{"formula": "Mg3In", "sg": "P63/mmc, no. 194", "case": "Pb incorporated on the In sublattice, site fraction 1/12", "xc": "vdW-DF2", "density of states within about 0.4 eV of the Fermi level [states/eV per atom]": 0.431}
{"formula": "ScHCl", "sg": "R-3m, no. 166", "case": "W incorporated on the Sc sublattice, site fraction 1/8", "xc": "HSE06+D3(BJ)", "density of states within about 0.4 eV of the Fermi level [states/eV per atom]": 0.177}